First-principles data

## TiSi$_2$ (Fddd, #70), Au impurity, rich conditions defined by equilibrium with the elemental solids or by vacancy formation energies falling to zero, other intermetallic or compound phases disregarded
optB86b-vdW on r²SCAN geometries results
remark: the same calculation in r2SCAN missed its lab check
activation energy for Si-vacancy-mediated diffusion at equilibrium under Ti-rich conditions, referenced to the most stable site: 2.06 eV
activation energy for Si-vacancy-mediated diffusion at equilibrium under Si-rich conditions, referenced to the most stable site: 3.22 eV